First-principles data

In3GaNAs3 (space group Cm), (010) surface, 8.1 Å film by HSE12s -> ionization potential 5.58 eV
VPt intermetallic (space group #123) by r2SCAN meta-GGA -> formation energy -0.62 eV per atom
ordered Sc2S2.5Se0.5 (space group #12), (010) surface, film 7.4 angstroms in thickness by N12-SX -> ionization potential 6.58 eV
rubidium manganese tribromide (RbMnBr3) (space group #194) by HSE06 hybrid DFT (remark: not the ground state) -> elastic constant C11 23.65 GPa, elastic constant C12 8.60 GPa, elastic constant C13 4.59 GPa, elastic constant C33 37.26 GPa, elastic constant C44 -2.55 GPa, largest spin moment on one atom 4.652 μB [experimental value: ordered moment = 3.6 μB (CsNiCl3 type, for Mn, extrapolated to 0 K, neutron diffraction)]
CaCu2In intermetallic (space group #51), (001) surface, film 14.3 angstroms in thickness by HISS -> work function 3.58 eV
KZrO3 (space group C2/m) by AM05 (remark: doubtful: it includes the strain energy of another functional's geometry) -> formation energy -2.47 eV per atom
L12 Pt3V, Sc_Pt, 1/24 substitution by GGA-PBEsol -> lattice constant a 3.881 Å, mean distance from the doped site to its 12 nearest neighbours 2.765 Å, change in volume per atom 0.898 %
HfPd4Zn5 (space group P4/mmm), (101) surface, 9.1 Å film by WC (remark: doubtful: it includes the strain energy of another functional's geometry) -> surface energy 1.99 J/m²
strontium silver germanide (SrAgGe3) (space group #107), (100) surface, film 9.1 angstroms in thickness by r2SCAN meta-GGA -> surface energy 0.56 J/m²
La2Cu2Ga intermetallic (space group #12) by mBEEF -> density of states within about 0.4 eV of the Fermi level 0.819 states/eV per atom
SrCaSn, (110) film, about 11 Å thick, with Pb for the outermost Ca by HSE06 hybrid DFT -> electron affinity 3.48 eV
Mg4La2IrRh intermetallic (space group #38), (010) surface, film 10.4 angstroms in thickness by PET-OMAD-S (machine-learned potential) -> surface energy 0.94 J/m²